DFT results

Formula & Symmetry & Functional & Net moment [μB/atom] \\
\hline
wurtzite AlP & P6$_3$mc, no. 186 & DFT-HSE06 & 0.0 \\
Cu3SbTe2Br2 & Pmma & HSE06+D3 & 0.0 \\